Simulation summary

According to PBEsol, monoclinic ordered Ba2Sn0.5Ge0.5Bi2 in Cm, #8 has an energy of mixing ΔE_mix (reference states: Ba2GeBi2 and Ba2SnBi2, both in space group C2/m) of 2.347 meV atom⁻¹.

At the HISS level, rhombohedral intermetallic CaPd2NiGa4 in R-3m, #166 shows a theoretical bandgap energy of 0.0 eV.

According to PBEsol, rhombohedral intermetallic La4InGa2 in R-3m, #166 has a lowest zone-center optical phonon frequency (negative if imaginary) of 52.93 cm^-1.

At the HSE06 level, a neutral vacancy on the Sn sublattice (next to 3 Ge and 1 Sn) in trigonal Sn3GeSi8 in P3m1, #156 (48 atoms per supercell) (remark: doubtful: a hybrid seldom loses a moment, so this one has probably kept a false state from its start) shows a theoretical E_LUMO − E_HOMO of 0.000 eV, a cell spin magnetic moment of 0.000 μB and a maximum local spin moment of 0.000 μB.

At the PBEsol level, a Zr dopant on a Hf site (next to 1 C and 4 N) in monoclinic Hf8C3N4 in C2/m, #12 (on 1 of 16 sublattice sites) shows a ΔE_sub of -0.1 eV.

According to PET-MAD-S 1.6 (machine-learned potential), a neutral C interstitial in tetragonal intermetallic Nb5Pd2 in I4/mmm, #139 (in the niobium-rich limit, using a cell of 35 atoms) has a defect formation energy of -1.0 eV.

According to PBEsol, a Ca dopant on a K site in orthorhombic potassium cadmium oxide K2CdO2 in Pbcn, #60 (on 1 of 16 sublattice sites) has a ΔE_sub of -1.6 eV.

According to HSE06, the (110) surface of Ge2SbTe4 in C2/m (11.6 Å film) (remark: doubtful: it includes the strain energy of another functional's geometry) has a γ_surf of 0.1 J m-2.